DFT results

Task: estimate the HSE06 result for Cs3OsH7 in Fmm2.
Answer: calculated bandgap energy 3.38 eV

Task: estimate the HSE06 result for Ga2O8SbTa in No. 65.
Answer: calculated bandgap energy 3.50 eV

Q: What does HSE06 give for BaO6RhRu in No. 149?
A: The calculated bandgap energy is 1.02 eV.

Q: What does r2SCAN give for Ba2CeO6Sc in No. 87?
A: The calculated bandgap energy is 0.00 eV.

Task: estimate the r2SCAN result for AuIn2La3 in No. 123.
Answer: calculated bandgap energy 0.00 eV

Task: estimate the HSE06 result for FeHo7I12 in No. 148 (remark: 4f levels left out).
Answer: calculated bandgap energy 0.52 eV

Task: estimate the HSE06 result for La4FeCl5 in C2/m.
Answer: calculated bandgap energy 0.00 eV

Q: What does r2SCAN+rVV10 give for In2Sn2Te5 in C2/m?
A: The calculated bandgap energy is 0.14 eV.

Q: What does r2SCAN give for Cr2Pt9Ti in No. 123?
A: The calculated bandgap energy is 0.00 eV.

Q: What does r2SCAN+rVV10 give for Tl3PrY2Se6 in C2/m (remark: 4f levels left out)?
A: The calculated bandgap energy is 1.40 eV.

Task: estimate the HSE06 result for Br7Hf3Te in No. 8.
Answer: calculated bandgap energy 0.95 eV

Task: estimate the r2SCAN result for Al6MnTi in No. 123.
Answer: calculated bandgap energy 0.00 eV